r2SCAN meta-GGA predicts that La$_2$PdGa$_{10}$ in I4/mmm, no. 139 has an imaginary dielectric function ε$_2$ (interband only) at 0.5 eV of 119, an imaginary dielectric function ε$_2$ (interband only) at 0.75 eV of 60, an imaginary dielectric function ε$_2$ (interband only) at 1 eV of 34, an imaginary dielectric function ε$_2$ (interband only) at 1.25 eV of 32, an imaginary dielectric function ε$_2$ (interband only) at 1.5 eV of 32 and an imaginary dielectric function ε$_2$ (interband only) at 2 eV of 28. r²SCAN+rVV10 predicts that C$_3$H$_9$Cl$_4$SSb in C2/c, no. 15 has a K/G of 2.19, a longitudinal acoustic velocity of 3.21 km/s, a sound velocity v$_T$ (shear mode) of 1.71 km/s, a v$_m$ of 1.91 km/s, a Debye temperature T$_D$ of 235 K and a minimum lattice thermal conductivity of 0.63 W/m-K. r2SCAN meta-GGA predicts that Sc3Rh4Ge in P4/mmm has a B$_0$ of 166 GPa. r2SCAN meta-GGA predicts that Ca2Pd3AgAs4 in P-4m2 has a volume of 19.6 Å3/atom.